Computed values

- Cr(CO)₆ on amorphous SiO₂ with 4.1 OH/nm², coverage 0.69 per nm², intact: r²SCAN+rVV10 (remark: one small patch, and a learned potential made the glass; the surface is metastable, as it has a lower form) q_ads (Bader, net) -0.01 e, vacuum-level change caused by the adsorbate 0.01 eV
- amorphous InGaZnO4 of low density (4.75 g/cm³), O atom (bonded to 2 In and 1 Ga; 3.16 Å from the defect) at an O vacancy (charge +2; the missing O was bonded to 1 In, 1 Ga and 1 Zn; nearest metals Zn at 1.9 Å, In at 2.2 Å, Ga at 2.5 Å, Ga at 3.2 Å and Ga at 3.3 Å): HSE06 on r²SCAN geometries (remark: such values missed their lab check; a learned potential made the glass) ¹⁷O quadrupolar coupling constant C_Q 6.23 MHz